First-principles data

Calculations on the reaction Rh(acac)3* → Rh(acac)2* + acac* on Al/Rh-terminated RhAl(110) (acac: acetylacetonate) with optB88-vdW//rev-vdW-DF2 (remark: this method puts whole depositions too far uphill) yield a reaction energy (each species adsorbed separately) of -1.84 eV.
Calculations on the loss of one H atom from adsorbed NH3 to the Si/Ti-terminated Ti5Si3(0001) surface, leaving NH2* and H* with optB88-vdW//rev-vdW-DF2 (remark: not checked against measurements; the program warned about an electronic state) yield a reaction energy (each species adsorbed separately) of -1.64 eV.
With optB88-vdW//rev-vdW-DF2, we obtain for the reaction CuO(iPr-amd)* → CuO* + iPr-amd* on Cu(111) (iPr-amd: N,N'-diisopropylacetamidinate) (remark: this method puts whole depositions too far uphill) a reaction energy (each species adsorbed separately) of 0.80 eV.
Calculations on SiH2Cl2* → SiHCl2* + H* on the Si-terminated tetragonal WSi2(112) surface with 4.8 CH3/nm² preadsorbed (1.24 nm² cell) with optB88-vdW//rev-vdW-DF2 (remark: not checked against measurements; the surface itself rearranges; the layer rearranges into a higher form than its reference, and a lower one may exist) yield a reaction energy (each species adsorbed separately) of -0.27 eV.
With rev-vdW-DF2 on r2SCAN+rVV10 geometries, we obtain for the reaction Al-N + H2S → Al-SH + H-N of one molecule with one Al-N bond in amorphous AlN (at one 1.9 Å bond picked as typical, with the attacked Al bonded to 4 N, and the leaving N to 4 Al at angles of 112°, 116° and 121° to the bond) (remark: the same calculation in r2SCAN+rVV10 missed its lab check on reaction energies; a learned potential made the glass; other bonds change too; the search is unsure in glasses with a metal; the molecule falls apart with no barrier; the attacked bond doesn't fully break) a reaction energy (from the free gas and the empty glass, negative if favourable) of 3.61 eV.
Calculations on the reaction Ge-Se + NH3 → Ge-NH2 + H-Se of one molecule with one Ge-Se bond in amorphous GeSe2 (at one 2.35 Å bond picked as typical, with the attacked Ge bonded to 4 Se, and the leaving Se to 2 Ge at an angle of 107° to the bond) with r2SCAN+rVV10 (remark: this method missed its lab check on reaction energies; a learned potential made the glass) yield a reaction energy (from the free gas and the empty glass, negative if favourable) of 0.76 eV.
With rev-vdW-DF2//r2SCAN+rVV10, we obtain for the reaction O-Sn(iPr)(NMe2)2* + H2O → O-Sn(iPr)(NMe2)(OH)* + HNMe2 (co-reactant's ligand exchange; following O-H* + Sn(iPr)(NMe2)3 → O-Sn(iPr)(NMe2)2* + HNMe2; the grafted Sn is bonded to one O and two OH of the surface) on OH-terminated β-Ga2O3(010) with 5.8 terminal OH/nm² plus 5.8 bridging OH/nm² (1.37 nm² cell) (remark: not checked against measurements; other bonds change too; the reference surface relaxed to a lower form) a reaction energy (from the separated reactants to the separated products) of -0.02 eV and a desorption energy of the gaseous product of 0.57 eV.
Calculations on the reaction AlH2(Cp)* → AlH(Cp)* + H* on Al-terminated Ni2Al3(10-11) with r2SCAN+rVV10//rev-vdW-DF2 (remark: this method puts whole depositions too far uphill; an adsorbate's ring lies on the surface, and has nearly left its metal) yield a reaction energy (each species adsorbed separately) of 0.08 eV.
Calculations on the etch step *GaCl2 + Cl2(g) → *GaCl2-Cl + Cl (on 1 P), where Cl is shared with Ga (Cl2 splitting its Cl-Cl bond; once the site has reacted with 2 Cl2) on unpassivated GaP(110) surface (1.25 nm² cell) with r2SCAN+rVV10 (remark: not checked against measurements) yield a reaction energy (from the separated reactants to the product) of -3.15 eV.
Calculations on the etch step (*Si)GeCl3 + *Si-Cl → *Si-*Si + GeCl4(g), where the two that stay were already bonded before the step (GeCl4 leaving, with a neighbour's Cl; once the site has reacted with 2 HCl) on dimerized Si0.5Ge0.5(100)-(2×1) with all dimer atoms singly capped by chlorine (at the Ge that starts bonded to Cl at 2.15, Cl at 2.16, Cl at 2.16 and Si at 2.45 Å, whose 2.45 Å bond breaks, 1.22 nm² cell) with rev-vdW-DF2//r2SCAN+rVV10 (remark: not checked against measurements; includes the strain of a crowded layer; may include the relief of strain in an etched pit; one random arrangement of the alloy) yield a reaction energy (to the adsorbed products, before desorption) of 1.16 eV.
With r2SCAN+rVV10, we obtain for the reaction NH2* → NH* + H* (ligand's decomposition on a metal; following NH3 → NH2* + H) on bare Ta(110) surface (1.23 nm² cell) (remark: not checked against measurements) a reaction energy of -1.73 eV and a reaction energy (to the product, at the best site found) of -1.88 eV.
With RPBE//rev-vdW-DF2, we obtain for CH3OH(ads) → CH3O(ads) + H(ads) on Mo(110) at a Cl precoverage of 5.3 nm⁻² (1.12 nm² cell) (remark: not checked against measurements) a reaction energy (each species adsorbed separately) of -0.88 eV.
Calculations on the ligand transfer F* + BCl3 → Cl* + BFCl2, which hands Cl to a top Al atom (originally bonded to 5 F; already with 1 Cl in place of as many F) on α-AlF3(01-12) at its fivefold site (1.92 nm² cell) with HSE06-D3(BJ)//r2SCAN+rVV10 (remark: not checked against measurements; other bonds change too; the ligand ends on another atom) yield a reaction energy (from the separated reactants to the separated products) of -0.30 eV.
Calculations on the reaction Al(C2H5)Br2* → Al(C2H5)Br* + Br* on Al-terminated D023-ZrAl3(110) with optB88-vdW//rev-vdW-DF2 (remark: this method puts whole depositions too far uphill) yield a reaction energy (each species adsorbed separately) of -0.06 eV.
Calculations on the surface reaction Al(CH3)2Cl_ad → Al(CH3)2_ad + Cl_ad on Al-terminated Al3Ta(110) in the presence of 8.6 coadsorbed C per nm² (1.4 nm² cell) with r2SCAN+rVV10//rev-vdW-DF2 (remark: this method puts whole depositions too far uphill; the surface itself rearranges; an adsorbed state may be short-lived; it may split as it lands; the layer rearranges into a higher form than its reference, and a lower one may exist; the layer rearranges into a lower form than its reference; the layer has a lower arrangement that the search missed; may include a further rebuilding of the surface) yield a reaction energy (each species adsorbed separately) of -0.60 eV.
With rev-vdW-DF2//r2SCAN+rVV10, we obtain for the reaction O-Ti(NMe2)3* → O-Ti(NMe2)(NMeCH2)* + HNMe2 (hydrogen transfer between ligands; following O-H* + Ti(NMe2)4 → O-Ti(NMe2)3* + HNMe2; the grafted Ti is bonded to one O of the surface) on hydroxylated anatase TiO2(001) with 4.7 terminal OH/nm² (1.28 nm² cell) (remark: not checked against measurements; the starting surface has a lower form) a reaction energy (to the separated products) of 2.40 eV, a reaction energy (to the separated products, at the best site found) of 1.62 eV, a reaction energy (to the adsorbed products, before desorption) of 0.99 eV and a desorption energy of the gaseous product of 1.41 eV.
Calculations on the reaction O2* → 2 O* on Rh(111) precovered with 9.9 CO per nm² (1.01 nm² cell) with RPBE//rev-vdW-DF2 (remark: not checked against measurements) yield a reaction energy (each species adsorbed separately) of -2.23 eV.
Calculations on the reaction Zn-O + H2 → Zn-H + H-O of one molecule with one Zn-O bond in a-ZnSnO3 (at one 1.99 Å bond picked as typical, with the attacked Zn bonded to 4 O, and the leaving O to 4 Zn at angles of 90°, 109° and 113° to the bond) with rev-vdW-DF2 on r2SCAN+rVV10 geometries (remark: the same calculation in r2SCAN+rVV10 missed its lab check on reaction energies; a learned potential made the glass; other bonds change too; the search is unsure in glasses with a metal; reducing the cations instead may be far more favourable) yield a reaction energy (from the free gas and the empty glass, negative if favourable) of 0.89 eV.
With HSE06-D3(BJ)//r2SCAN+rVV10, we obtain for the reaction Co(CO)3(NO) → Co(CO)2(NO)* + CO (neutral ligand's displacement) on hydroxylated (-111) surface of monoclinic HfO2, bearing 2.3 terminal and 2.3 bridging OH groups per square nanometre (1.31 nm² cell) (remark: not checked against measurements; its electronic state is in doubt) a reaction energy (from the separated reactants to the separated products) of 0.06 eV, a reaction energy (from the separated reactants to the adsorbed products, before desorption) of -0.19 eV and a desorption energy of the gaseous product of 0.26 eV.
With r2SCAN+rVV10//rev-vdW-DF2, we obtain for the reaction Ir(MeCp)(chd)* → Ir(chd)* + (MeCp)* on Ir(111) precovered with 5.6 CO per nm² (1.61 nm² cell, chd: 1,3-cyclohexadiene) (remark: this method puts whole depositions too far uphill; includes a transfer of charge that depends on the cell, and is probably overstated) a reaction energy (each species adsorbed separately) of -3.10 eV.
With RPBE//r2SCAN+rVV10, we obtain for the etch step *RuF3 + *F → RuF4(g) (the Ru is an adatom, and takes F from the terrace) on RuAl(110) with 1.0 F per nm² on its terrace (1.00 nm² cell) (remark: not checked against measurements; its electronic state is in doubt; r2SCAN+rVV10's magnetism here may be an artefact) a reaction energy (to the adsorbed products, before desorption) of 0.92 eV and a reaction energy (to the adsorbed product in its lowest form found) of 0.62 eV.
Calculations on the reaction Sr-O + HCl → Sr-Cl + H-O of one molecule with one Sr-O bond in a-SrTiO3 (lowest found in a search over such bonds) with r2SCAN+rVV10 (remark: this method missed its lab check on reaction energies; a learned potential made the glass; the search is unsure in glasses with a metal; the attacked bond doesn't fully break) yield a reaction energy (from the free gas and the empty glass, negative if favourable) of -2.09 eV.
Calculations on the etch step (*NH)3SiF + HF(g) + NH3(g) → (*NH)2SiF2 + *NH2 + NH3(g) (HF breaking the Si-N back bond, with NH3 as the proton's relay; NH in place of three of the site's O neighbours) on α-cristobalite SiO2(101) with 4.9 single silanols per nm² (1.63 nm² cell) with HSE06-D3(BJ)//r2SCAN+rVV10 (remark: not checked against measurements) yield a reaction energy (from the separated reactants to the separated products) of -0.43 eV, a reaction energy (from the separated reactants to the separated products, at the best site found) of -0.58 eV, a reaction energy (from the separated reactants to the adsorbed products, before desorption) of -1.04 eV and a desorption energy of the gaseous product of 0.61 eV.
Calculations on the reaction O-H* + O-Si(OH)3* → (O)2Si(OH)2* + H2O (condensation; following O-H* + SiCl4 → O-SiCl3* + HCl and then O-SiCl3* + H2O → O-SiCl2(OH)* + HCl and then O-SiCl2(OH)* + H2O → O-SiCl(OH)2* + HCl and then O-SiCl(OH)2* + H2O → O-Si(OH)3* + HCl; the grafted Si is bonded to one O of the surface) on hydroxylated α-Al2O3(0001) (15.3 bridging OH nm⁻²) (1.37 nm² cell) with rev-vdW-DF2//r2SCAN+rVV10 (remark: not checked against measurements) yield a reaction energy (to the separated products) of 1.25 eV, a reaction energy (to the separated products, at the best site found) of 0.96 eV, a reaction energy (to the adsorbed products, before desorption) of 0.64 eV and a desorption energy of the gaseous product of 0.61 eV.